* NiAl(110) with 4.3 Cl per nm² on its terrace, etch step *NiCl + *Cl → NiCl2(g) (the Ni is an adatom, and takes Cl from the terrace), 0.92 nm² cell: r2SCAN+rVV10 Bader charge of the reacting Al atom at the transition state 1.62 e, Bader charge of the reacting Cl atom at the transition state -0.77 e
* amorphous Si3N4 with 4.3 NH2 and 4.3 NH per nm², reaction N-H* + AlEt3 → N-AlEt2* + C2H6 (AlEt3 = triethylaluminium), 1.16 nm² cell: r2SCAN+rVV10 (remark: one patch of a glass that a learned potential made; the slab has a lower form) Bader charge of the reacting Al atom at the transition state 2.42 e, Bader charge of the reacting C atom at the transition state -0.57 e
* amorphous Al2O3 with 7.2 F per nm², reaction F* + HfCl4 → Cl* + HfFCl3, 1.11 nm² cell: r2SCAN+rVV10 (remark: one patch of a glass that a learned potential made; other bonds change too; the saddle may be that of another motion; the slab has a lower form) Bader charge of the reacting Al atom at the transition state 2.57 e, Bader charge of the reacting F atom at the transition state -0.74 e, Bader charge of the reacting Hf atom at the transition state 2.51 e, Bader charge of the reacting Cl atom at the transition state -0.80 e
* bare copper(111), reaction AlHMe2 → AlHMe* + Me* (AlHMe2 = hydridodimethylaluminium), lateral cell area: 0.88 nm²: r2SCAN+rVV10 Bader charge of the reacting Al atom at the transition state 2.06 e, Bader charge of the reacting C atom at the transition state -0.38 e
* amorphous SiO<sub>2</sub> with 4.1 OH/nm², reaction O-H* + O-AlCl2* → (O)2AlCl* + HCl (later ligand exchange; following O-H* + AlCl3 → O-AlCl2* + HCl; the grafted Al is bonded to one O and one OH of the surface), 1.45 nm² slab cell: r2SCAN+rVV10 (remark: one patch of a glass that a learned potential made) Bader charge of the reacting Al atom at the transition state 2.54 e, Bader charge of the reacting Cl atom at the transition state -0.39 e
* a-AlF<sub>3</sub>, ligand transfer F* + SiCl2(CH3)2 → Cl* + SiFCl(CH3)2, which hands Cl to a top Al atom (originally bonded to 5 F), lateral cell area of 1.39 nm²: r2SCAN+rVV10 (remark: one site of one small amorphous model) Bader charge of the reacting Al atom at the transition state 2.63 e, Bader charge of the reacting F atom at the transition state -0.90 e, Bader charge of the reacting Si atom at the transition state 2.94 e, Bader charge of the reacting Cl atom at the transition state -0.76 e
* clean AlN (10-10), reaction NH3(g) → NH2* + H* (dissociative adsorption; NH2 goes to the Al atom and H to the N atom) at two top atoms that surface each other across a trough (bare Al and bare N), 1.23 nm² slab cell: r2SCAN+rVV10 Bader charge of the reacting Al atom at the transition state 2.50 e, Bader charge of the reacting H atom at the transition state 0.50 e